| crystal | case | functional | remark | initial-state O 1s binding energy relative to the average for oxygen in the defect-free film [eV] | initial-state contribution to the O 1s binding energy shift, referenced to the same atom with no defect present [eV] |
|---|---|---|---|---|---|
| amorphous InGaZnO₄ (a-InGaZnO₄) | O atom (bonded to 2 Ga and 1 Zn; 3.97 Å from the defect) at an O vacancy holding one H (charge -1; as H on metal; the missing O was bonded to 1 In and 3 Ga; nearest metals Ga at 2.0 Å, Ga at 2.2 Å, Ga at 2.5 Å, In at 2.5 Å and In at 2.9 Å) | r2SCAN | not checked against measurements; a learned potential made the glass; metals trap two of the electrons, and in HSE06 such forms are almost never as stable as charge +1; without the cell's charged background, about 0.2 eV higher per unit of positive charge; with the core hole its sign may differ | -0.11 | -0.13 |